Within r²SCAN, HfU₃N₄ (P2/c) is found to have an incompressibility of 197 GPa. Gd₄O₇BCl (P2₁/c) was studied in r²SCAN, where its incompressibility equals 115 GPa. YAu (Cmcm) was studied in r²SCAN+rVV10, where its incompressibility equals 93 GPa. Within r²SCAN, Al₁₁Ti₅ (I4̄m2) is found to have an incompressibility of 117 GPa. Within r²SCAN+rVV10, Ti3GeO8 (C222) is found to have an incompressibility of 203 GPa. Within r²SCAN+rVV10, AuAlTeS (Cc) is found to have an incompressibility of 29 GPa. GaTcSi (I4/mmm) was studied in r²SCAN, where its incompressibility equals 160 GPa. Within PBEsol, Hf₅Sc₃N₈ (R3̄m) is found to have an incompressibility of 256 GPa. titanium(IV) oxide (TiO₂) (Fd3̄m) was studied in r²SCAN, where its incompressibility equals 99 GPa. As measured, TiO2 (rutile, P42/mnm) has a bulk modulus of 211 GPa. Within r²SCAN, ZnLaCsTe₃ (Cmcm) is found to have an incompressibility of 18 GPa. TcCa₂N₃ (C2/c) was studied in r²SCAN, where its incompressibility equals 120 GPa. Pd₃Cs₂S₄ (Fmmm) was studied in r²SCAN+rVV10, where its incompressibility equals 30 GPa.